Simulation summary

We ran HSE06 on r2SCAN geometries on the 99 O atoms in amorphous phase of In-Ga-Zn-O with 2:1:1 cation stoichiometry (melt-quench model no. 8, without defects) (remark: such values missed their lab check; a learned potential made the glass) and found that its mean absolute C_Q(¹⁷O) (all sites) is 3.32 MHz, its mean oxygen-17 quadrupolar coupling magnitude C_Q for the 31 atoms with 3 metal nearest neighbours is 4.81 MHz and its mean oxygen-17 quadrupolar coupling magnitude C_Q for the 66 atoms with 4 metal nearest neighbours is 2.62 MHz.
We ran r2SCAN+rVV10//rev-vdW-DF2 on the dissociation of adsorbed CHCHNH into adsorbed CHCHN and H on the Co/Si-terminated CoSi2(110) surface (remark: the same calculation in rev-vdW-DF2 missed its lab check) and found that its activation barrier relative to the adsorbed reactant is 1.48 eV.
When a C atom (in C4H13N2Si; bonded to 3 H and N; C-N 1.49 Å; one of 2 alike) of reacted SiH(NMe2)3 (split into C4H13N2Si (on Ga and N) and C2H6N (on Ga)) on clean (10-10) surface of GaN (adsorbed at an areal density of 1.01/nm²) is calculated with HSE06 ΔSCF on r2SCAN+rVV10 geometries (remark: not checked against measurements; other products may be lower), the ΔEB(C 1s) relative to gas-phase 3DMAS (C bound to 3 H and N) is -0.09 eV.
We ran r2SCAN on HSE06 geometries on the Al_C–Al_C complex in cubic diamond (carbon) (charge +1, spin 1/2, about Cs symmetry, nucleus: C with 4 C at 1.53 to 1.54 Å, 2.4 Å from the atom with the most spin, mean of 2 alike) (remark: in a test radical the isotropic part was over 25% off the all-electron value) and found that its isotropic ¹³C hyperfine coupling constant is 16.1 MHz and its ¹³C anisotropic hyperfine parameter b (A∥ = a + 2b) is 4.89 MHz.
We ran HSE06-D3(BJ)//r2SCAN+rVV10 with a ωB97M-V cluster correction on the etch step (*Ge)GeH2(OH) + HF(g) → *GeH + GeH2F(OH)(g) (HF breaking the last Ge-Ge back bond) on (111) surface of germanium with every outermost atom terminated by a single hydrogen atom (periodic slab with a lateral area of 1.25 nm²) (remark: r2SCAN+rVV10 missed its lab check on barriers) and found that its barrier height ΔE‡ above the adsorbed pre-reaction complex is 2.19 eV, its saddle-point energy relative to the separated-reactant asymptote is 1.70 eV and its backward activation energy Ea,b (adsorbed products as reference) is 2.00 eV.
We ran optB88-vdW//rev-vdW-DF2 on SiFI3 adsorbed on Si/Ti-terminated C54-TiSi2(131) (axes a < b < c) (remark: the same calculation in rev-vdW-DF2 missed its lab check; an adsorbate has partly split; close to its periodic image, so may depend on the cell's size; some starts fell apart, so it may be short-lived) and found that its binding energy to the surface (negative if bound) is -2.71 eV and its formation energy with HF(g), SiH4(g), HI(g) and H2(g) as reference species is -5.98 eV.
We ran harmonic transition-state theory on r2SCAN+rVV10//rev-vdW-DF2 on the reaction OCCH2CC(O)O* → CCH2CC(O)O* + O* on Ir(100) (remark: the same calculation in rev-vdW-DF2 missed its lab check on barriers) and found that its log10 of the forward rate constant in s⁻¹ at 200 °C is 1.8, its log10 of the forward rate constant in s⁻¹ at 300 °C is 3.6, its log10 of the forward rate constant in s⁻¹ at 400 °C is 4.8 and its log10(k_rev/s⁻¹) at 300 °C, per site at unit coverages is 2.5.
We ran r2SCAN on an O atom (bonded to 2 In, 1 Ga and 1 Zn; 3.53 Å from the defect) at interstitial H (charge -1; as a hydroxyl; nearest metals Ga at 2.4 Å, Ga at 2.8 Å, Zn at 2.8 Å, In at 2.9 Å and In at 3.1 Å) in amorphous phase of In-Ga-Zn-O with 2:3:1 cation stoichiometry (remark: such values missed their lab check; a learned potential made the glass; it may ionize in a larger cell; metals trap two of the electrons, and in HSE06 such forms are almost never as stable as charge +1; includes a lasting rearrangement of the glass) and found that its ¹⁷O quadrupole coupling C_Q (eQV_zz/h) is 3.51 MHz and its quadrupole asymmetry parameter η is 0.81.
We ran r2SCAN ΔSCF on r2SCAN+rVV10 geometries on a C atom (in C6H20Hf2N3O3; bonded to 3 H and N; one of 6 alike) of the adsorbed product of the step Hf-O-H* + Hf(NMe2)4 → Hf-O-Hf(NMe2)3* + HNMe2 (earlier: HfCl4 binds at O-H and loses Cl as HCl, then H2O replaces the grafted group's Cl with OH, releasing HCl (three times)) on OH-terminated α-cristobalite SiO2(101) bearing 4.9 single Si–OH groups per square nanometer (adsorbed at an areal density of 0.61/nm²) (remark: not checked against measurements; the product may have lower forms) and found that its C 1s CLS referenced to C bonded to 3 H and N in free Hf(NMe2)4, average of 8 like atoms is -0.18 eV, its ground-state (initial-state) contribution to the C 1s binding-energy shift relative to C bonded to 3 H and N in gaseous Hf(NMe2)4, averaged over 8 such atoms is 0.45 eV and its screening contribution to the C 1s CLS relative to gas-phase TDMAHf (C bonded to 3 H and N, averaged over 8 such atoms) is -0.63 eV.
We ran r2SCAN+rVV10 on one S atom on free-standing monolayer 1H-MoS2 with O in place of one S of the upper face (remark: bonds of the sheet break open; the guest pulls one of the sheet's atoms from its place; the atom probably desorbs more easily than it passes; changing places with one of the sheet's atoms may be far easier) and found that its zero-point correction to the barrier to pass through the sheet from where it lands (from above) is 0.02 eV.
We ran RPBE//rev-vdW-DF2 on the reaction AlH(iPr-amd)* → AlH* + iPr-amd* on Al/Cu-terminated η2-CuAl(001) (axes b < c < a) (iPr-amd: N,N'-diisopropylacetamidinate) (remark: this method puts whole depositions too far uphill) and found that its reaction energy with each species adsorbed separately is -0.37 eV.
We ran DD-PBE0 on HSE06 geometries on the Al_La–N_O complex in hexagonal lanthanum oxide (P-3m1, #164) (charge +2, spin 1/2, on the O site with 4 La at a mean 2.39 Å, about C1 symmetry, nucleus: La with 7 O at 2.32 to 2.78 Å, 3.54 Å from the atom with the most spin) (remark: the isotropic part lacks core polarization) and found that its isotropic HFCC for lanthanum-139 is 9.94 MHz and its ¹³⁹La dipolar hyperfine term A_dip (A∥ = A_iso + 2A_dip) is 3.74 MHz.
When the band of the C-C stretch of CH3 bonded to C (mixed with the skeletal bend at C bonded to three C and Hf; one mode per cell) at the reacting site after the step N-H* + Hf(MeCp)2Me(OMe) → N-Hf(MeCp)2(OMe)* + CH4 on β-Si3N4(0001) (NH2: 6.0 nm⁻², NH: 6.0 nm⁻²) (lateral cell size 1.5 nm²) is calculated with PBEsol (remark: the product may have lower forms), the mean length of the bonds involved in the stretch is 1.494 angstrom.
When MgZnO2:Al (space group Pmc2₁) with Al substituting 6.25% of Mg, [Al_Mg] = 1.3×10²¹ cm⁻³ (ordered alloy, periodically repeated neutral dopants, lattice constants fixed at the undoped r2SCAN values, no SOC) is calculated with TASK on r2SCAN geometries (remark: the same calculation in HSE06 missed its lab check), the increase in the optical gap ΔEg,opt (undoped host, rigid bands, equal electron density) is 1.032 eV, the rigid-band conductivity effective mass of the pure host at the same free-electron density is 0.515 m_e and the unscreened plasma frequency ħω_p (rigid-band model of the undoped host, same electron density) is 1.88 eV.
When Ta at the coincidence interface of Mo(110) with Si-terminated 3C-SiC(111) (one solute atom per 0.84 nm², matched at 6:5 surface cells, rotated by 19.5°, SiC strained by 2.3% and 0.2%) is calculated with r2SCAN (remark: this method missed its lab check; an idealized interface, with no sites tried inside the SiC; includes a transfer of charge that parted faces wouldn't have), the Rice-Wang change in work of separation per solute atom, solute on the SiC fracture surface (negative if embrittling) is 2.02 eV and the ΔW_sep (solute on the SiC fracture surface) is 0.38 J/m2.
When the Ca_Al–Zn_Al complex in α-alumina (charge -1, spin 1/2, about C1 symmetry, nucleus: Al with 6 O at 1.85 to 1.96 Å, 1.91 Å from the atom with the most spin) is calculated with PBEsol on HSE06 geometries (remark: the isotropic part lacks core polarization), the ²⁷Al isotropic hyperfine coupling constant is -9.14 MHz and the axial part b of the aluminum-27 hyperfine interaction (A∥ = A_iso + 2b) is 1.61 MHz.